DFT results

formula & system & theory & remark & activation energy (E_a) relative to the adsorbed reactant state [eV] & activation energy of the reverse reaction from the separately adsorbed products [eV] & TS energy shift, covered minus clean surface, gas-referenced [eV] \\
\hline
N2H4(ads) → NH2NH(ads) + H(ads) on Mo(110) at a CH2CHCH2 precoverage of 2.7 nm⁻² & A = 1.12 nm² & optB88-vdW//rev-vdW-DF2 & the same calculation in rev-vdW-DF2 missed its lab check on clean surfaces' barriers & 0.58 & 2.00 & 0.53 \\